## In3GaAl4N8 [P3m1], neutral Al vacancy (site 2 of 4), 48-atom cell
B3LYP results
remark: doubtful: the k-mesh, or the interpolation on it, may be too coarse
calculated largest energy gap near the Fermi level: 0.479 eV
total magnetization of the cell: 1 Bohr magnetons
maximum spin magnetic moment on a single atom: 0.537 Bohr magnetons

## Mg2Cu [No. 70], neutral missing Mg atom (VMg) (site 1 of 2), 36-atom cell
BLYP results
average DOS within approximately ±0.4 eV of the Fermi level: 0.327 states/eV per atom

## RuIr2Co [P4/mmm], (110) surface, 7.5 Å film
PBEsol results
average DOS within approximately ±0.2 eV of the Fermi level: 1.260 states/eV per atom
spin polarization near the Fermi level: -15.54 %
maximum spin magnetic moment on a single atom: 1.467 Bohr magnetons

## TaPd2 [Immm], W substituting for Pd, 1 in 18
r²SCAN results
substitution energy E_sub: 2.35 eV

## In3Ga3PSb5 [No. 25], neutral antisite P on the Sb sublattice (PSb) (site 1 of 3), 24-atom cell, from the pure elements
r2SCAN+SOC results
remark: doubtful: it includes the strain energy of another functional's geometry
E_form: -0.20 eV

## SrAu3Si2 [P-1], Al substituting for Si (6-fold site), 1 in 8
r²SCAN results
substitution energy E_sub: -0.66 eV

## Zr5Ti4Ir4 [I4/m], (101) surface, 4.0 Å film
PBEsol results
surface energy per unit area: 2.06 J/m²

## Ba3Sr3La2In8 [No. 139]
r2SCAN+SOC results
remark: doubtful: it includes the strain energy of another functional's geometry
enthalpy of mixing ΔH_mix from the P4/mmm end members Sr3LaIn4 and Ba3LaIn4: 3.792 meV/atom

## IrNiCu2(110) surface [No. 99], 7.4 Å film
HSE06 results
calculated band-gap energy: 0.00 eV

## Mn2Co2SiGe(11-20) surface [No. 187], 6.0 Å film
PBEsol results
average distance from each atom to its closest neighbor: 2.372 Å
slab thickness between the outermost nuclei: 4.462 Å
minimum atomic pair distance r_min: 2.288 Å

## Pb4SSeTe2(010) surface [No. 8], 4.4 Å film
PBEsol results
surface energy per unit area: 0.25 J/m²

## CaYPt2(110) surface [No. 123], 9.8 Å film
r2SCAN+SOC results
work function: 3.13 eV

## Sc2AlNbO7(010) surface [No. 8], 8.9 Å film
HSE06 results
average distance from each atom to its closest neighbor: 1.833 Å
slab thickness between the outermost nuclei: 7.858 Å
minimum atomic pair distance r_min: 1.745 Å

## MnFeGe(100) surface [No. 62], 12.8 Å film
HSE06 results
average DOS within approximately ±0.2 eV of the Fermi level: 0.283 states/eV per atom
spin polarization near the Fermi level: 3.78 %
maximum spin magnetic moment on a single atom: 3.978 Bohr magnetons

## WCrB [No. 62]
LDA results
average DOS within approximately ±0.4 eV of the Fermi level: 0.686 states/eV per atom

## HfPd5Cu2(100) surface [No. 139], 8.0 Å film
r²SCAN results
average distance from each atom to its closest neighbor: 2.599 Å
slab thickness between the outermost nuclei: 6.035 Å
minimum atomic pair distance r_min: 2.527 Å

## ZnIn2TiO6 [No. 146]
r²SCAN results
lattice parameter along the a axis: 5.314 Å
c: 14.19 Å

## Hf5ZrVN7 [No. 160]
PBEsol results
remark: not the ground state; doubtful
lattice parameter along the a axis: 3.161 Å
c: 53.64 Å

## Al2InGaSe2S2 [Cm]
PET-MAD-S 1.6+D3(BJ) (machine-learned potential) results
bulk modulus B0: 24 GPa

## δ-Pd2Al3, Cu incorporated on the Al sublattice (CuAl) (11-fold site), 5.56% Cu
r²SCAN results
average DOS within approximately ±0.4 eV of the Fermi level: 0.259 states/eV per atom

## Co5Pd4Ni3 [No. 8], neutral missing Co atom (VCo) (next to 6 Co, 5 Ni and 1 Pd), 36-atom cell, from the pure elements
PBEsol results
E_form: 1.86 eV

## MgHg2Te3 [No. 44]
PBEsol results
remark: doubtful: the gap is so narrow that the bands may be inverted
mh* (harmonic average over directions): 0.089 m_0

## Hf4CN [Cmmm]
r2SCAN-L results
remark: doubtful: it includes the strain energy of another functional's geometry
formation enthalpy: -1.03 eV atom⁻¹

## BeSiSb2 [No. 122]
HSE06 results
calculated band-gap energy: 0.96 eV

## Hf2PdSi2 [C2/m], (100) surface, 17.9 Å film
HISS results
work function: 4.06 eV

## MgZn2N2(10-11) surface [No. 164], 7.7 Å film
PBEsol results
E_vac − E_CBM: 3.65 eV

## CoNi2CuAl4 [No. 166], neutral antisite Al on the Ni sublattice (AlNi), 32-atom cell, from the pure elements
r2SCAN+rVV10 results
E_form: 2.05 eV

## ordered ScIn0.8Ga0.2(110) surface [No. 123], 9.0 Å film
HSE06 results
calculated band-gap energy: 0.00 eV

## MnSbTe, free-standing 2D crystal
HSE03 results
remark: doubtful: this k-mesh is coarse for a metal
work function: 4.58 eV

## GaTeSiAs [P3m1], sheet, 4 layers
rev-vdW-DF2 results
remark: doubtful
VBM depth below vacuum: 5.13 eV

## Fe3Co5 [No. 139]
PBEsol results
calculated band-gap energy: 0.00 eV

## ST12 Si
SCAN0 results
median optical transition energy: 4.585 eV